Calculated properties

Within LDA, the (100) surface plane of Sc5Al3 [#139] (8.7 Å thick layer) (remark: doubtful: it includes the strain energy of another functional's geometry) is found to have a surface energy σ of 1.4 J m⁻².
The (001) surface plane of Ca3InGa [#63] (10.5 Å thick layer) was studied in HSE06 (remark: doubtful: it includes the strain energy of another functional's geometry), where its surface energy σ equals 0.6 J m⁻².
Within PBEsol, the (100) surface plane of SrAuGa2Sn [#44] (4.4 Å thick layer) is found to have a surface energy σ of 0.8 J m⁻².
The (100) surface plane of LaCo2P2 [#129] (4.0 Å thick layer) was studied in PET-OMat-S (machine-learned potential), where its surface energy σ equals 1.1 J m⁻².